First-principles data

ZrSnS4 (space group Imma) was studied in DFT (LDA), where its formation energy from the elements equals -1.01 eV atom⁻¹.
Within DFT (LDA), the (010) ZrNiSi2 surface (space group Pmn2_1, #31) (11.4 Å film) is found to have a specific surface energy of 2.55 J/m^2.
TaWMo2S5Se3 (space group Pm, #6) was studied in DFT (LDA) (remark: doubtful: it includes the strain energy of another functional's geometry), where its W2Mo2S5Se3–Ta2Mo2S5Se3 mixing energy (Pm endmembers as reference) equals 4.058 meV per atom.
Si-site Al (site 3 of 11) in GeSi11 (space group P3m1, #156) (1 in 44) was studied in DFT-PBEsol, where its cell parameter a equals 3.847 Å, its lattice parameter c equals 19.13 Å, its average of the 4 shortest interatomic distances from the doping site equals 2.422 Å and its change in average atomic volume equals 0.477 %.
Within DFT-PBEsol, the (11-20) strontium subnitride surface (space group R-3m, #166) (7.6 Å film) is found to have an electron affinity χ of 2.06 eV.
In-site Hg (site 1 of 3) in Au4In7Sn (space group P-43m, #215) (1 in 14) was studied in DFT-PBE (remark: doubtful), where its substitution energy equals 0.38 eV.
Mg2SnSiN4 (space group Pc) was studied in DFT-PBEsol (remark: doubtful), where its hole eff. mass (directional harmonic avg.) equals 1.949 m0.
Within SevenNet-l3i5 (machine-learned potential), Ir3Rh (space group I4/mmm, #139) is found to have an atomic volume of 14.5 A^3/atom.
the (111) fluorite-type AuGa2 surface (14.1 Å film) was studied in DFT-PBEsol, where its specific surface energy equals 0.79 J/m^2.
Within DFT-PBEsol, the (010) silica surface (space group Pna2_1, #33) (10.6 Å film) is found to have a calculated Eg of 3.76 eV. When bulk SiO2 (amorphous, fused silica) is measured, the band gap is 9.0 eV (298 K).
A neutral Ga antisite on the Cr site in CrGaO3 (space group R3c, #161) (40-atom cell) was studied in MS2, where its total spin magnetic moment of the cell equals 21 Bohr magnetons and its maximum local spin moment equals 2.846 Bohr magnetons.
A neutral Ga antisite on the Sb site (next to 2 Al and 2 Ga) in InGa2AlSb4 (space group Pmm2, #25) (under -1.6% of biaxial strain in the (001) plane ({001} on the underlying tetragonal axes), 32-atom cell, from the pure elements) was studied in DFT-PBEsol, where its E_f equals 1.36 eV.
Within DFT-PBEsol, the (010) HfTiN surface (space group Cmmm, #65) (3.7 Å film) is found to have a specific surface energy of 2.72 J/m^2.
Fe substituting for V in VSiC2 (space group R3m) (1 in 7) was studied in DFT-PBE, where its density of states N(E) averaged over approximately EF ± 0.4 eV equals 0.459 states/eV per atom, its near-EF spin polarization equals -16.07 %, its total spin magnetic moment of the cell equals 1.835 Bohr magnetons and its maximum local spin moment equals 2.012 Bohr magnetons.
the (11-20) CsRbH2 surface (space group R-3m, #166) (6.6 Å film) was studied in WC, where its E_vac − E_VBM equals 2.93 eV.
A neutral In monovacancy in Al3InSb2As2 (space group Pmm2, #25) (32-atom cell, from the pure elements) was studied in PET-OMat-S (machine-learned potential), where its E_f equals 2.19 eV.